DFT results

Ti4MoSi3 (space group Cmmm) by r²SCAN+D3(BJ) → average DOS within approximately ±0.4 eV of the Fermi level 0.722 states/eV per atom
Sn₃Ge₃Se₂S₂Te₂ (space group Cm, #8) by r2SCAN (remark: doubtful: it includes the strain energy of another functional's geometry) → mixing energy relative to Sn₃Ge₃Se₄Te₂ and Sn₃Ge₃S₄Te₂ in the Cm structure 3.712 meV atom⁻¹